Relaxed structures from a DFT study of N in place of O at the 180° domain wall on (010) in polar orthorhombic (Pca21) HfO2

They can include metastable forms and reference structures, such as a clean host or a free molecule. Learned potentials proposed many of the starting structures, and made any amorphous part.

The defect with the wall at one place (Hf56NO111, charge -1), relaxed in r2SCAN+rVV10:
168
Lattice="5.1112 5.1266 0 -5.1112 5.1266 0 0.0002 0.0001 34.3494" pbc="T T T"
O -1.304 1.348 0.252
O -3.86 6.341 0.252
O 1.251 6.341 0.252
O -1.304 6.474 0.251
Hf 0.025 2.741 1.117
Hf -2.531 4.948 1.117
Hf 2.58 4.948 1.117
Hf 0.025 7.868 1.117
O -3.178 3.198 2.054
O 1.933 3.198 2.053
O -0.622 4.492 2.053
O -0.622 9.618 2.053
O -0.607 1.928 2.848
O -3.163 5.762 2.848
O 1.948 5.762 2.848
O -0.608 7.054 2.848
Hf 0.04 0.175 3.769
Hf 0.04 5.302 3.769
Hf -2.516 7.515 3.769
Hf 2.595 7.515 3.769
O -1.243 3.8 4.67
O -3.798 3.891 4.67
O 1.313 3.891 4.67
O -1.243 8.927 4.67
O 1.314 1.328 5.135
O -1.242 6.363 5.135
O 3.87 6.363 5.135
O 1.314 6.455 5.135
Hf 0.039 2.739 6.032
Hf -2.517 4.952 6.032
Hf 2.594 4.952 6.032
Hf 0.039 7.866 6.032
O -3.165 3.201 6.957
O 1.946 3.201 6.957
O -0.609 4.491 6.957
O -0.609 9.618 6.957
O -0.623 1.931 7.751
O -3.178 5.762 7.752
O 1.933 5.762 7.751
O -0.623 7.057 7.751
Hf 0.023 0.18 8.684
Hf 0.023 5.306 8.684
Hf -2.532 7.513 8.684
Hf 2.579 7.513 8.684
O 1.249 3.78 9.553
O -1.306 3.913 9.553
O 3.805 3.913 9.553
O 1.249 8.907 9.553
O 1.282 1.346 10.039
O -1.273 6.347 10.038
O 3.838 6.347 10.039
O 1.282 6.473 10.038
Hf -0.044 2.744 10.93
Hf -2.599 4.95 10.93
Hf 2.512 4.95 10.93
Hf -0.043 7.87 10.929
O -1.952 3.197 11.841
O 3.16 3.197 11.841
O 0.604 4.497 11.841
O 0.604 9.624 11.841
O 0.602 1.924 12.634
O -1.953 5.771 12.633
O 3.158 5.77 12.634
O 0.604 7.05 12.633
Hf -0.048 0.174 13.583
Hf -0.048 5.303 13.581
Hf -2.603 7.52 13.582
Hf 2.507 7.519 13.582
O 1.227 3.798 14.464
O -1.329 3.899 14.462
O 3.782 3.899 14.464
O 1.226 8.922 14.463
O -1.318 1.334 14.921
O -3.872 6.36 14.919
O 1.238 6.36 14.92
O -1.316 6.462 14.918
Hf -0.046 2.74 15.847
Hf -2.6 4.957 15.849
Hf 2.51 4.958 15.852
Hf -0.044 7.862 15.854
O -1.929 3.215 16.768
O 3.185 3.219 16.769
O 0.629 4.479 16.773
O 0.63 9.605 16.767
O 0.642 1.907 17.517
O -1.903 5.795 17.515
O 3.2 5.791 17.527
O 0.646 7.03 17.528
Hf -0.033 0.172 18.497
Hf -0.031 5.293 18.51
Hf -2.587 7.519 18.498
Hf 2.532 7.526 18.509
O 1.252 3.793 19.384
O -1.334 3.918 19.373
O 3.803 3.893 19.377
O 1.236 8.914 19.375
O -1.303 1.325 19.843
O -3.855 6.343 19.801
O 1.258 6.362 19.834
O -1.305 6.464 19.833
Hf -0.019 2.718 20.81
Hf 2.529 4.949 20.76
Hf -2.598 4.964 20.768
Hf -0.021 7.858 20.767
O -1.943 3.208 21.672
O 0.641 4.518 21.669
O -1.882 8.349 21.69
O 0.652 9.575 21.683
O -1.845 5.766 22.448
N 0.661 1.911 22.477
O 3.167 5.754 22.481
O 0.669 7.046 22.469
Hf 0 0.214 23.385
Hf 0.009 5.305 23.404
Hf -2.612 7.489 23.365
Hf 2.565 7.515 23.401
O 1.282 3.82 24.326
O -1.271 3.885 24.309
O 3.824 3.885 24.329
O 1.289 8.934 24.307
O -1.29 1.322 24.79
O -3.829 6.358 24.843
O -1.28 6.434 24.775
O 1.278 6.373 24.776
Hf 0.002 2.732 25.645
Hf 2.556 4.944 25.647
Hf -0.017 7.87 25.633
Hf -2.553 4.946 25.656
O -1.887 3.212 26.625
O -4.445 4.458 26.632
O 0.66 4.465 26.626
O -1.892 8.342 26.636
O 0.628 1.919 27.399
O -1.92 5.77 27.394
O 3.193 5.768 27.392
O 0.636 7.038 27.379
Hf -0.033 0.17 28.3
Hf -0.032 5.3 28.299
Hf -2.59 7.514 28.306
Hf 2.521 7.513 28.297
O 1.252 3.795 29.234
O -1.305 3.892 29.231
O 3.807 3.892 29.236
O 1.251 8.919 29.234
O -1.32 1.33 29.693
O -3.874 6.355 29.694
O 1.237 6.357 29.689
O -1.317 6.456 29.693
Hf -0.038 2.735 30.566
Hf -2.592 4.95 30.567
Hf 2.518 4.953 30.568
Hf -0.037 7.862 30.568
O -1.944 3.203 31.52
O 3.167 3.204 31.52
O 0.61 4.484 31.519
O 0.612 9.609 31.521
O 0.607 1.932 32.313
O -1.948 5.756 32.313
O 3.163 5.756 32.314
O 0.609 7.057 32.313
Hf -0.04 0.178 33.219
Hf -0.04 5.304 33.219
Hf -2.596 7.51 33.219
Hf 2.516 7.511 33.22
O -1.271 3.782 34.116
O -3.827 3.906 34.116
O 1.284 3.906 34.115
O -1.271 8.909 34.116

The defect with the wall at one place (Hf56NO111, charge -1), relaxed in r2SCAN+rVV10:
168
Lattice="5.1112 5.1266 0 -5.1112 5.1266 0 0.0002 0.0001 34.3494" pbc="T T T"
O -1.222 1.345 0.235
O -3.777 6.346 0.235
O 1.334 6.346 0.235
O -1.222 6.472 0.235
Hf 0.104 2.743 1.127
Hf -2.452 4.949 1.127
Hf 2.66 4.949 1.127
Hf 0.104 7.87 1.126
O -3.098 3.196 2.037
O 2.013 3.196 2.038
O -0.542 4.497 2.037
O -0.542 9.623 2.037
O -0.541 1.924 2.831
O -3.097 5.769 2.831
O 2.014 5.77 2.829
O -0.543 7.05 2.829
Hf 0.11 0.173 3.78
Hf 0.109 5.303 3.778
Hf -2.446 7.518 3.779
Hf 2.665 7.519 3.779
O -1.165 3.798 4.661
O -3.72 3.898 4.661
O 1.391 3.898 4.658
O -1.164 8.921 4.659
O -1.177 1.233 5.115
O -1.177 6.359 5.117
O -3.732 6.46 5.117
O 1.378 6.462 5.114
Hf 0.108 2.739 6.044
Hf -2.448 4.957 6.048
Hf 2.661 4.956 6.046
Hf 0.106 7.861 6.051
O -3.122 3.217 6.965
O 1.992 3.214 6.964
O -0.566 4.478 6.969
O -0.567 9.605 6.963
O -0.58 1.907 7.714
O -3.138 5.79 7.724
O 1.964 5.794 7.711
O -0.585 7.029 7.724
Hf 0.095 0.172 8.694
Hf 0.092 5.292 8.707
Hf -2.471 7.526 8.706
Hf 2.649 7.518 8.695
O -1.191 3.793 9.581
O -3.741 3.892 9.574
O 1.396 3.917 9.568
O -1.174 8.914 9.571
O -1.195 1.216 9.997
O -1.197 6.362 10.03
O -3.748 6.451 10.04
O 1.366 6.463 10.03
Hf 0.079 2.717 11.006
Hf -2.468 4.948 10.956
Hf 2.659 4.963 10.965
Hf 0.083 7.858 10.964
O -3.168 3.222 11.886
O 2.004 3.207 11.868
O -0.58 4.518 11.865
O -0.591 9.573 11.88
O 1.905 5.765 12.645
N -0.601 1.91 12.674
O -3.107 5.754 12.677
O -0.608 7.046 12.666
Hf 0.059 0.213 13.582
Hf 0.051 5.304 13.6
Hf -2.505 7.514 13.597
Hf 2.671 7.488 13.562
O -1.222 3.819 14.523
O -3.764 3.883 14.525
O 1.331 3.883 14.505
O -1.229 8.934 14.504
O -1.224 1.231 15.039
O -3.762 6.447 14.987
O -1.219 6.373 14.973
O 1.339 6.433 14.972
Hf 0.058 2.731 15.843
Hf -2.496 4.943 15.845
Hf 0.076 7.869 15.829
Hf 2.613 4.945 15.853
O -3.16 3.215 16.832
O 1.946 3.212 16.822
O -0.601 4.464 16.824
O -0.607 9.583 16.829
O -0.569 1.918 17.595
O -3.134 5.767 17.589
O 1.98 5.769 17.591
O -0.577 7.037 17.575
Hf 0.092 0.169 18.497
Hf 0.091 5.299 18.496
Hf -2.461 7.512 18.494
Hf 2.649 7.514 18.503
O -1.192 3.794 19.431
O -3.747 3.891 19.433
O 1.364 3.891 19.428
O -1.192 8.917 19.431
O -1.178 1.227 19.891
O -1.178 6.356 19.886
O -3.732 6.455 19.89
O 1.377 6.455 19.89
Hf 0.098 2.734 20.764
Hf 2.651 4.949 20.765
Hf -2.459 4.951 20.766
Hf 0.096 7.861 20.766
O -3.108 3.203 21.718
O 2.003 3.202 21.718
O -0.551 4.483 21.716
O -0.553 9.608 21.718
O -0.548 1.931 22.51
O -3.104 5.755 22.511
O 2.007 5.755 22.51
O -0.55 7.056 22.51
Hf 0.099 0.176 23.417
Hf 0.099 5.303 23.417
Hf -2.457 7.509 23.418
Hf 2.655 7.509 23.417
O 1.33 3.781 24.313
O -1.225 3.905 24.312
O 3.886 3.905 24.313
O 1.33 8.908 24.313
O -1.192 1.213 24.798
O -1.192 6.34 24.798
O -3.748 6.473 24.798
O 1.363 6.473 24.798
Hf 0.034 2.74 25.663
Hf -2.522 4.947 25.664
Hf 2.589 4.947 25.664
Hf 0.034 7.867 25.663
O -1.875 3.196 26.599
O -4.431 4.491 26.599
O 0.68 4.491 26.599
O -1.875 8.323 26.599
O 0.666 1.927 27.395
O -1.89 5.761 27.395
O 3.222 5.761 27.395
O 0.666 7.054 27.395
Hf 0.02 0.175 28.316
Hf 0.02 5.301 28.316
Hf -2.536 7.514 28.316
Hf 2.576 7.514 28.316
O 1.302 3.799 29.216
O -1.253 3.89 29.216
O 3.858 3.89 29.216
O 1.302 8.926 29.216
O -1.254 1.327 29.682
O -3.81 6.362 29.682
O 1.302 6.362 29.682
O -1.254 6.454 29.682
Hf 0.021 2.738 30.578
Hf -2.534 4.951 30.578
Hf 2.577 4.951 30.578
Hf 0.021 7.865 30.578
O -1.887 3.199 31.502
O -4.443 4.491 31.502
O 0.668 4.491 31.502
O -1.887 8.326 31.502
O 0.682 1.93 32.298
O -1.873 5.76 32.298
O 3.238 5.76 32.298
O 0.682 7.057 32.298
Hf 0.037 0.179 33.23
Hf 0.037 5.305 33.23
Hf -2.519 7.512 33.23
Hf 2.593 7.512 33.23
O -1.189 3.779 34.099
O -3.744 3.912 34.099
O 1.367 3.912 34.099
O -1.189 8.906 34.099

The defect with the wall at one place (Hf56NO111, charge -1), relaxed in r2SCAN+rVV10:
168
Lattice="5.1112 5.1266 0 -5.1112 5.1266 0 0.0002 0.0001 34.3494" pbc="T T T"
O -1.297 1.347 0.245
O -3.853 6.343 0.246
O 1.259 6.343 0.245
O -1.297 6.474 0.245
Hf 0.031 2.743 1.123
Hf -2.525 4.948 1.123
Hf 2.586 4.948 1.123
Hf 0.031 7.869 1.123
O -3.169 3.195 2.045
O 1.942 3.196 2.045
O -0.613 4.496 2.045
O -0.613 9.622 2.045
O -0.606 1.927 2.841
O -3.162 5.765 2.842
O 1.949 5.765 2.841
O -0.606 7.053 2.842
Hf 0.04 0.176 3.775
Hf 0.04 5.302 3.775
Hf -2.515 7.516 3.775
Hf 2.596 7.516 3.775
O -1.238 3.8 4.662
O -3.794 3.892 4.661
O 1.317 3.892 4.662
O -1.238 8.927 4.661
O 1.312 1.328 5.128
O -1.243 6.365 5.128
O 3.868 6.365 5.128
O 1.312 6.454 5.128
Hf 0.041 2.74 6.038
Hf -2.515 4.953 6.038
Hf 2.596 4.952 6.038
Hf 0.041 7.867 6.037
O -3.161 3.199 6.948
O 1.949 3.199 6.949
O -0.606 4.495 6.948
O -0.606 9.621 6.949
O -0.626 1.929 7.745
O -3.181 5.764 7.744
O 1.929 5.765 7.744
O -0.626 7.056 7.743
Hf 0.021 0.179 8.69
Hf 0.021 5.308 8.688
Hf -2.534 7.515 8.69
Hf 2.576 7.514 8.69
O 1.245 3.781 9.546
O -1.311 3.916 9.544
O 3.8 3.915 9.546
O 1.244 8.904 9.545
O 1.278 1.345 10.03
O 3.833 6.35 10.032
O -1.277 6.35 10.029
O 1.278 6.47 10.032
Hf -0.046 2.746 10.933
Hf -2.599 4.951 10.935
Hf 2.51 4.951 10.938
Hf -0.044 7.868 10.94
O -1.954 3.194 11.832
O 3.159 3.197 11.833
O 0.604 4.499 11.838
O 0.605 9.626 11.832
O 0.606 1.925 12.623
O -1.938 5.776 12.62
O 3.166 5.772 12.632
O 0.612 7.047 12.632
Hf -0.041 0.175 13.582
Hf -0.039 5.295 13.595
Hf -2.596 7.516 13.584
Hf 2.525 7.523 13.593
O 1.249 3.8 14.463
O -1.337 3.911 14.451
O 3.799 3.886 14.455
O 1.233 8.92 14.454
O -1.306 1.322 14.929
O -3.859 6.346 14.888
O 1.255 6.366 14.921
O -1.308 6.46 14.92
Hf 2.525 4.948 15.841
Hf -2.6 4.963 15.849
Hf -0.024 7.859 15.848
Hf -0.023 2.718 15.892
O 0.636 4.519 16.748
O -1.948 3.208 16.753
O -1.887 8.348 16.77
O 0.646 9.576 16.764
O -1.852 5.764 17.533
N 0.653 1.913 17.563
O 3.161 5.754 17.564
O 0.663 7.047 17.552
Hf -2.616 7.49 18.448
Hf -0.003 0.214 18.468
Hf 0.005 5.305 18.485
Hf 2.562 7.515 18.483
O 1.28 3.821 19.41
O -1.274 3.884 19.392
O 3.822 3.885 19.412
O 1.287 8.934 19.39
O -1.293 1.322 19.873
O -3.83 6.358 19.925
O -1.282 6.435 19.857
O 1.276 6.373 19.858
Hf 0.001 2.731 20.729
Hf -2.554 4.946 20.739
Hf 2.554 4.945 20.731
Hf -0.018 7.87 20.716
O -1.885 3.214 21.71
O -4.443 4.457 21.717
O 0.662 4.464 21.712
O -1.891 8.343 21.72
O 0.629 1.918 22.481
O -1.919 5.771 22.476
O 3.195 5.769 22.474
O 0.638 7.037 22.46
Hf -0.033 0.169 23.384
Hf -0.032 5.3 23.382
Hf -2.59 7.516 23.389
Hf 2.52 7.514 23.38
O 1.252 3.792 24.323
O -1.304 3.895 24.32
O 3.807 3.896 24.325
O 1.252 8.915 24.323
O -1.319 1.336 24.773
O -3.873 6.349 24.775
O 1.237 6.351 24.77
O -1.317 6.463 24.774
Hf -0.033 2.732 25.653
Hf -2.587 4.952 25.655
Hf 2.523 4.955 25.656
Hf -0.032 7.86 25.655
O -1.913 3.221 26.627
O 3.197 3.221 26.627
O 0.641 4.466 26.626
O 0.642 9.592 26.627
O 0.629 1.911 27.38
O -1.926 5.777 27.381
O 3.185 5.777 27.381
O 0.631 7.037 27.38
Hf -0.042 0.172 28.309
Hf -0.043 5.298 28.309
Hf -2.599 7.516 28.308
Hf 2.513 7.516 28.309
O 1.239 3.794 29.229
O -1.317 3.895 29.229
O 3.795 3.895 29.229
O 1.239 8.92 29.229
O -1.324 1.331 29.686
O -3.88 6.358 29.686
O 1.231 6.358 29.686
O -1.324 6.458 29.686
Hf -0.046 2.737 30.576
Hf -2.601 4.953 30.576
Hf 2.51 4.952 30.576
Hf -0.046 7.863 30.576
O -1.952 3.202 31.514
O 3.159 3.202 31.514
O 0.604 4.487 31.514
O 0.604 9.614 31.514
O 0.611 1.931 32.307
O -1.945 5.759 32.307
O 3.166 5.759 32.307
O 0.611 7.057 32.307
Hf -0.036 0.179 33.228
Hf -0.036 5.305 33.228
Hf -2.591 7.511 33.227
Hf 2.52 7.511 33.227
O -1.264 3.781 34.109
O -3.82 3.909 34.109
O 1.291 3.909 34.109
O -1.264 8.908 34.109

The defect with the wall at one place (Hf56NO111, charge -1), relaxed in r2SCAN+rVV10:
168
Lattice="5.1112 5.1266 0 -5.1112 5.1266 0 0.0002 0.0001 34.3494" pbc="T T T"
O -1.292 1.346 0.245
O -3.847 6.343 0.245
O 1.264 6.343 0.245
O -1.292 6.473 0.245
Hf 0.037 2.741 1.123
Hf -2.519 4.947 1.123
Hf 2.592 4.947 1.123
Hf 0.037 7.868 1.123
O -3.165 3.196 2.048
O 1.946 3.196 2.048
O -0.61 4.493 2.048
O -0.61 9.619 2.048
O -0.599 1.923 2.84
O -3.154 5.766 2.841
O 1.957 5.766 2.84
O -0.599 7.05 2.841
Hf 0.053 0.173 3.775
Hf 0.053 5.3 3.776
Hf -2.503 7.516 3.776
Hf 2.609 7.516 3.776
O -1.224 3.795 4.669
O -3.779 3.894 4.669
O 1.332 3.894 4.669
O -1.224 8.921 4.669
O 1.326 1.332 5.126
O -1.23 6.357 5.126
O 3.881 6.357 5.126
O 1.326 6.458 5.126
Hf 0.052 2.736 6.043
Hf -2.503 4.954 6.043
Hf 2.608 4.953 6.043
Hf 0.052 7.862 6.043
O -3.173 3.213 6.973
O 1.938 3.214 6.973
O -0.617 4.476 6.973
O -0.617 9.602 6.973
O -0.627 1.905 7.729
O -3.182 5.784 7.73
O 1.929 5.784 7.73
O -0.627 7.032 7.729
Hf 0.046 0.171 8.697
Hf 0.046 5.298 8.697
Hf -2.51 7.519 8.697
Hf 2.601 7.518 8.697
O -1.224 3.791 9.577
O -3.781 3.897 9.578
O 1.33 3.898 9.577
O -1.226 8.918 9.578
O 1.32 1.33 10.033
O -1.235 6.361 10.035
O 3.876 6.361 10.036
O 1.32 6.456 10.036
Hf 0.052 2.739 10.963
Hf -2.502 4.951 10.962
Hf 2.606 4.954 10.965
Hf 0.052 7.864 10.966
O -3.153 3.196 11.864
O 1.956 3.198 11.862
O -0.593 4.496 11.863
O -0.599 9.62 11.862
O -3.187 5.77 12.645
O -0.629 1.927 12.657
O 1.934 5.766 12.66
O -0.626 7.046 12.658
Hf 0.021 0.182 13.612
Hf 0.024 5.299 13.622
Hf -2.533 7.512 13.61
Hf 2.586 7.52 13.618
O 1.26 3.78 14.468
O -1.327 3.934 14.45
O 3.81 3.909 14.459
O 1.244 8.906 14.455
O 1.28 1.335 14.926
O 1.285 6.474 14.949
O 3.834 6.344 14.957
O -1.275 6.358 14.954
Hf 2.515 4.943 15.848
Hf -0.032 2.724 15.901
Hf -2.604 4.959 15.851
Hf -0.031 7.87 15.855
O -1.983 3.189 16.732
O 0.6 4.545 16.728
O 0.616 9.602 16.748
O 3.188 3.201 16.753
N 0.605 1.943 17.597
O -1.899 5.747 17.558
O 3.124 5.739 17.584
O 0.624 7.067 17.574
Hf -0.018 0.219 18.473
Hf -0.011 5.309 18.487
Hf -2.633 7.49 18.454
Hf 2.551 7.514 18.485
O 1.269 3.832 19.408
O -1.284 3.881 19.389
O 3.81 3.881 19.407
O 1.278 8.94 19.386
O -1.303 1.32 19.88
O -3.837 6.361 19.931
O -1.29 6.434 19.862
O 1.268 6.378 19.861
Hf -0.009 2.733 20.726
Hf -2.562 4.946 20.738
Hf 2.545 4.946 20.731
Hf -0.026 7.872 20.714
O -1.894 3.214 21.708
O 0.652 4.465 21.71
O -1.9 8.344 21.717
O 0.658 9.585 21.714
O 0.619 1.921 22.48
O -1.929 5.77 22.477
O 3.184 5.768 22.477
O 0.629 7.039 22.46
Hf -0.04 0.171 23.382
Hf -0.038 5.301 23.381
Hf -2.597 7.516 23.388
Hf 2.514 7.514 23.38
O 1.246 3.794 24.322
O -1.31 3.895 24.319
O 3.801 3.896 24.323
O 1.246 8.917 24.321
O -1.324 1.337 24.773
O -3.878 6.35 24.774
O 1.232 6.352 24.769
O -1.322 6.464 24.773
Hf -0.038 2.733 25.652
Hf -2.591 4.954 25.653
Hf 2.519 4.956 25.654
Hf -0.037 7.86 25.654
O -1.917 3.222 26.626
O 3.194 3.223 26.626
O 0.637 4.467 26.625
O 0.639 9.593 26.626
O 0.627 1.912 27.379
O -1.928 5.777 27.379
O 3.183 5.777 27.38
O 0.629 7.037 27.379
Hf -0.044 0.172 28.307
Hf -0.044 5.299 28.307
Hf -2.6 7.516 28.307
Hf 2.512 7.517 28.308
O 1.239 3.794 29.228
O -1.317 3.895 29.229
O 3.794 3.895 29.228
O 1.239 8.92 29.229
O -1.325 1.332 29.685
O -3.88 6.357 29.685
O 1.231 6.357 29.685
O -1.325 6.458 29.685
Hf -0.045 2.736 30.575
Hf -2.601 4.953 30.575
Hf 2.511 4.953 30.575
Hf -0.045 7.863 30.575
O -1.949 3.203 31.514
O 3.162 3.203 31.514
O 0.607 4.486 31.514
O 0.607 9.613 31.514
O 0.616 1.93 32.306
O -1.94 5.759 32.306
O 3.171 5.759 32.306
O 0.616 7.057 32.306
Hf -0.031 0.178 33.227
Hf -0.031 5.305 33.227
Hf -2.587 7.511 33.227
Hf 2.524 7.511 33.227
O -1.259 3.78 34.11
O -3.814 3.909 34.11
O 1.297 3.909 34.11
O -1.259 8.907 34.11

The defect with the wall at one place (Hf56NO111, charge -1), relaxed in r2SCAN+rVV10:
168
Lattice="5.1112 5.1266 0 -5.1112 5.1266 0 0.0002 0.0001 34.3494" pbc="T T T"
O -1.242 1.347 0.24
O -3.797 6.344 0.241
O 1.314 6.344 0.241
O -1.242 6.474 0.241
Hf 0.088 2.743 1.118
Hf -2.468 4.948 1.119
Hf 2.643 4.948 1.118
Hf 0.088 7.869 1.118
O -3.114 3.197 2.044
O 1.997 3.197 2.044
O -0.558 4.494 2.044
O -0.558 9.621 2.044
O -0.545 1.924 2.835
O -3.101 5.767 2.836
O 2.01 5.767 2.836
O -0.545 7.051 2.836
Hf 0.108 0.174 3.77
Hf 0.108 5.301 3.77
Hf -2.448 7.517 3.77
Hf 2.663 7.517 3.77
O -1.168 3.795 4.665
O -3.724 3.897 4.665
O 1.387 3.896 4.665
O -1.168 8.922 4.665
O -1.174 1.232 5.121
O -1.174 6.358 5.121
O -3.73 6.46 5.121
O 1.381 6.46 5.121
Hf 0.109 2.737 6.038
Hf -2.447 4.955 6.038
Hf 2.664 4.955 6.038
Hf 0.108 7.864 6.037
O -3.118 3.216 6.971
O 1.994 3.216 6.971
O -0.562 4.476 6.971
O -0.562 9.603 6.971
O -0.568 1.906 7.724
O -3.124 5.787 7.724
O 1.987 5.788 7.723
O -0.569 7.032 7.723
Hf 0.108 0.171 8.692
Hf 0.108 5.3 8.691
Hf -2.447 7.521 8.691
Hf 2.664 7.522 8.692
O -1.161 3.791 9.579
O -3.716 3.904 9.58
O 1.395 3.904 9.577
O -1.161 8.915 9.578
O -1.173 1.23 10.027
O -1.172 6.356 10.028
O -3.728 6.462 10.028
O 1.382 6.463 10.026
Hf 0.114 2.739 10.96
Hf -2.442 4.957 10.964
Hf 2.668 4.955 10.962
Hf 0.112 7.861 10.966
O -3.114 3.216 11.88
O 1.999 3.212 11.879
O -0.559 4.478 11.885
O -0.559 9.605 11.879
O -0.574 1.905 12.63
O -3.132 5.79 12.639
O 1.973 5.793 12.629
O -0.577 7.027 12.639
Hf 0.103 0.172 13.611
Hf 0.101 5.292 13.623
Hf -2.462 7.523 13.621
Hf 2.658 7.518 13.611
O -1.181 3.795 14.492
O -3.731 3.889 14.483
O 1.404 3.911 14.48
O -1.165 8.916 14.48
O -1.182 1.223 14.92
O -1.185 6.368 14.947
O 1.378 6.455 14.948
O -3.735 6.445 14.958
Hf 0.098 2.719 15.92
Hf -2.449 4.945 15.869
Hf 2.675 4.957 15.872
Hf 0.1 7.861 15.874
O -3.126 3.203 16.78
O 2.046 3.19 16.763
O -0.538 4.534 16.758
O -0.547 9.594 16.77
N -0.553 1.936 17.616
O -3.067 5.735 17.607
O 1.953 5.746 17.573
O -0.566 7.063 17.593
Hf 0.083 0.219 18.49
Hf 0.075 5.308 18.507
Hf -2.481 7.511 18.506
Hf 2.687 7.482 18.473
O 1.321 3.787 19.393
O -1.234 3.921 19.414
O 3.869 3.907 19.384
O 1.342 8.899 19.41
O -1.21 6.354 19.884
O -3.751 6.468 19.901
O 1.347 6.45 19.878
O 3.898 6.325 19.956
Hf 0.017 2.735 20.724
Hf -2.538 4.94 20.736
Hf 2.574 4.939 20.748
Hf 0.038 7.872 20.716
O -1.877 3.201 21.702
O -4.437 4.481 21.699
O 0.67 4.477 21.694
O -1.874 8.325 21.69
O 0.644 1.928 22.483
O 3.187 5.745 22.51
O -1.908 5.757 22.487
O 0.652 7.053 22.475
Hf -0.005 0.175 23.385
Hf -0.003 5.303 23.38
Hf -2.559 7.513 23.38
Hf 2.552 7.512 23.386
O 1.286 3.798 24.313
O -1.269 3.892 24.317
O 3.842 3.888 24.316
O 1.285 8.923 24.315
O -1.28 1.335 24.779
O -3.836 6.355 24.771
O 1.271 6.355 24.773
O -1.282 6.462 24.772
Hf 0.006 2.736 25.649
Hf -2.551 4.955 25.649
Hf 2.56 4.955 25.649
Hf 0.004 7.861 25.651
O -1.876 3.223 26.622
O -4.433 4.468 26.62
O 0.679 4.468 26.621
O -1.878 8.349 26.621
O 0.668 1.913 27.377
O -1.887 5.777 27.376
O 3.222 5.775 27.378
O 0.667 7.041 27.378
Hf -0.001 0.173 28.304
Hf 0 5.3 28.304
Hf -2.556 7.517 28.304
Hf 2.555 7.517 28.304
O 1.283 3.795 29.224
O -1.272 3.895 29.224
O 3.839 3.895 29.224
O 1.283 8.922 29.224
O -1.28 1.332 29.681
O -3.836 6.358 29.681
O 1.276 6.358 29.682
O -1.28 6.459 29.681
Hf 0.001 2.737 30.571
Hf -2.555 4.953 30.571
Hf 2.556 4.953 30.571
Hf 0.001 7.864 30.571
O -1.902 3.204 31.51
O -4.458 4.487 31.51
O 0.653 4.487 31.51
O -1.902 8.331 31.51
O 0.663 1.931 32.302
O -1.892 5.76 32.302
O 3.219 5.76 32.302
O 0.663 7.058 32.302
Hf 0.018 0.179 33.223
Hf 0.018 5.306 33.223
Hf -2.538 7.511 33.223
Hf 2.573 7.511 33.223
O -1.209 3.781 34.105
O -3.765 3.91 34.105
O 1.346 3.91 34.105
O -1.209 8.908 34.105
